tetragonal WPdNi6 [P4/mmm], Co atom occupying a Pd lattice site (CoPd), 1 in every 4 substituted; DFT-PBEsol; substitution energy 0.41 eV
monoclinic FrVTe2 [C2/c]; DFT-r2SCAN; lattice constant a 8.362 Å; lattice constant b 13.92 Å; lattice constant c 6.425 Å; density 5.108 g/cm³; mean distance to the nearest neighbour 2.966 Å; β of the conventional cell 113.0 °
hexagonal Hf5Si3 [P63/mcm], Ni atom occupying a Si lattice site (NiSi), 1 in every 12 substituted; MACE-MPA-0 (machine-learned potential); substitution energy 1.47 eV
tetragonal B5N4P [I-4], C atom occupying a N lattice site (CN), 1 in every 16 substituted; DFT-HSE06; calculated widest gap near the Fermi level 3.524 eV; calculated gap between filled and empty levels 0.000 eV
tetragonal CaAgZnSi2 [I-4m2], Mg atom occupying an Ag lattice site (MgAg), 1 in every 5 substituted; DFT-HSE06; substitution energy -0.04 eV
Zr3Pd3PtAs4 [Cm]; PET-MAD-S 1.6 (machine-learned potential); highest zone-centre vibration of the computed cell 233.4 cm⁻¹; energy of mixing from Zr3Pt4As4 and Zr3Pd4As4 in the I-42m structure 4.566 meV/atom
hexagonal Y6RuIn2 [P-62m], neutral In on the Ru site (InRu), 54-atom supercell; vdW-DF3-opt1; density of states within about 0.4 eV of the Fermi level 1.282 states/eV per atom
monoclinic KNaPuCl6 [Cm]; DFT-PBEsol; largest spin moment on one atom 4.280 μB